First-principles data

PBE+SOC gives KBiTi2O6 in Fm-3m (remark: doubtful) a hole eff. mass (directional harmonic avg.) of 1.512 m_e.

DFT (r2SCAN) gives wurtzite CdTe in P63mc a hole eff. mass (directional harmonic avg.) of 0.253 m_e. Experiment gives CdTe (F-43m) a hole mass of 0.72 m_e.

DFT-PBE predicts that MgZnSe2 in R3m has a hole eff. mass (directional harmonic avg.) of 0.323 m_e.

DFT-PBEsol gives Ge2Si3 in C2/m (+2.4% biaxial strain in the (001) plane, other dimensions held) a hole eff. mass (directional harmonic avg.) of 0.144 m_e and a ⟨σ∥⟩ (tension positive) of 4.338 GPa.

rev-vdW-DF2 gives WMo3Te8 in Imm2 (-1.5% biaxial strain in the (010) plane) a hole eff. mass (directional harmonic avg.) of 0.676 m_e and a ⟨σ∥⟩ (tension positive) of -2.389 GPa.

SCAN predicts that Bi2InGaO6 in P-6m2 (at 6 GPa) has a hole eff. mass (directional harmonic avg.) of 1.299 m_e.

DFT (LDA) gives InY2AlN4 in P3m1 (+1% biaxial strain in the (0001) plane) a hole eff. mass (directional harmonic avg.) of 1.931 m_e.

DFT-PBEsol predicts that rutile TiO2 in P42/mnm has a hole eff. mass (directional harmonic avg.) of 3.378 m_e. When TiO2 (anatase, I41/amd) is measured, the hole mass is 0.8 m_e.